First-principles data

Cd2EuNa (P4/mmm, #123), constrained to the NaEuTl2 lattice
functional: DFT-PBE
mean distance to the nearest neighbour: 3.353 Å
mean distance from the Cd site to its 14 nearest neighbours: 3.599 Å

low-temperature Ni3Sn2, (001) plane strained biaxially by +2%, remaining dimensions unchanged
functional: DFT-PBEsol
mean distance to the nearest neighbour: 2.539 Å
shortest distance from Ni to its first shell of neighbours: 2.498 Å
longest distance from Ni to its first shell of neighbours: 2.886 Å